Simulation summary

According to r2SCAN+rVV10, polar orthorhombic (Pca21) HfO2 with Y on 6.25% of the cation sites and compensating vacancies on 1.56% of the O sites, with the dopants filling adjacent cation planes in turn, normal to the polar phase's c axis (stress-free, Hf30Y2O63 cell, uniform polarization reversal with the polar and spacer layers swapping roles) (remark: not checked against measurements) has a relative energy of the reversed state (initial state = 0, dopants not redistributed) of 11.3 meV per formula unit and a ½ΔP on switching, c-axis component of 49.4 μC/cm². According to r2SCAN+rVV10, polar Pca2₁ ZrO2 with cation-site fractions of 6.25% Sc and 3.12% W (fully relaxed at zero stress, one Zr29Sc2WO64 special quasirandom structure, uniform switching path that exchanges the polar and spacer layers) (remark: not checked against measurements) has a relative energy of the reversed state (initial state = 0, dopants not redistributed) of 1.3 meV per formula unit and a ½ΔP on switching, c-axis component of 53.2 μC/cm². At the r2SCAN+rVV10 level, polar orthorhombic (Pca21) ZrO2 with Ce on 12.5% of the cation sites ((111) film at +2% biaxial strain, one quasi-random Zr28Ce4O64 cell, uniform polarization reversal through the tetragonal structure) (remark: not checked against measurements) shows a relative energy of the reversed state (initial state = 0, dopants not redistributed) of -2.2 meV per formula unit, a ½ΔP on switching, c-axis component of 41.6 μC/cm² and an out-of-plane spontaneous polarisation of 23.7 μC/cm². At the r2SCAN+rVV10 level, polar orthorhombic (Pca21) HfO2 with Sc on 12.5% of the cation sites and compensating vacancies on 3.12% of the O sites (biaxially strained (+2%) (001) film, single Hf28Sc4O62 SQS, coherent polarization reversal by exchange of the polar and nonpolar spacer layers) (remark: not checked against measurements) shows a relative energy of the reversed state (initial state = 0, dopants not redistributed) of 26.2 meV per formula unit and a ½ΔP on switching, c-axis component of 44.6 μC/cm².